Simulation summary

- ZrGa2-type TiAl2, Sn replacing Al (site 1 of 3), 1 in 24: PET-MAD-S 1.6 (machine-learned potential) substitutional energy 0.85 eV
- TaSi7C8 [R3m], N replacing C (site 7 of 8), 12.5% N: PBEsol DOS within ~0.4 eV of EF 0.119 states/eV per atom
- Ti7AlO12 [P1]: r2SCAN (remark: doubtful: the reference from which the result counts may be unsound) alloy formation enthalpy from the Pbcn parent compounds Al2O3 and Ti2O3 0.330 meV per atom
- Ag2Sn3Se8 [C2/m], (110) slab, 13.0 Å film: N12 (remark: doubtful: it includes the strain energy of another functional's geometry) surface formation energy -0.10 J/m2
- Hf2Mo3Ge4 [P21/c], As substituting for Ge (next to 1 Ge, 3 Hf and 5 Mo), 1 in 16: vdW-DF3-opt1 DOS within ~0.4 eV of EF 0.643 states/eV per atom
- Cu2CdSiTe4 [Aem2]: PBEsol+D3(BJ) DOS within ~0.4 eV of EF 0.266 states/eV per atom
- Y2Ir4RhB4 [Fmmm], Pd substituting for Ir (site 1 of 2), 1 in 12: r2SCAN substitutional energy 0.86 eV
- YRhPdZn [F-43m], (110) slab, 9.1 Å film: r2SCAN mean distance to the closest neighbouring atom 2.664 Å, slab thickness d between the centres of the outermost atoms 7.702 Å, separation of the closest pair of atoms 2.609 Å
- GaB2P2Sb [P3m1], (11-20) surface, 3.6 Å film: HSEsol theoretical Eg 1.94 eV
- In5GaP4As2 [P-4m2], neutral In monovacancy (next to 4 As), 24-atom cell, from the pure elements: HSE06 (remark: doubtful: it includes the strain energy of another functional's geometry) E_form 4.32 eV
- HfZr5In6 [Immm], (001) slab, 13.2 Å film: r2SCAN DOS within ~0.2 eV of EF 0.711 states/eV per atom
- Hf4Se [I-42d], (100) surface, 12.4 Å film: optB88-vdW (remark: doubtful: it includes the strain energy of another functional's geometry) surface formation energy 1.69 J/m2
- Rb2KRhCl6 [P-3m1]: rev-vdW-DF2 isotropic shear modulus μ (Hill approximation) 7.03 GPa, Young's modulus (Voigt–Reuss–Hill average) 17.29 GPa, elastic stiffness constant C11 25.65 GPa, elastic stiffness constant C12 7.18 GPa, elastic stiffness constant C13 2.46 GPa
- HfAuAg, slab model of the (110) surface, about 8 Å thick, with Cd for the outermost Ag: HISS theoretical Eg 0.00 eV
- LaYRu2Zn [Cm], Hf replacing Y, 1 in 6: OFR2 DOS within ~0.4 eV of EF 0.773 states/eV per atom
- Ni3In [P63/mmc], Nb replacing In, 1 in 6: HSE06 DOS within ~0.4 eV of EF 0.388 states/eV per atom, max. atomic spin moment ms 0.700 μ_B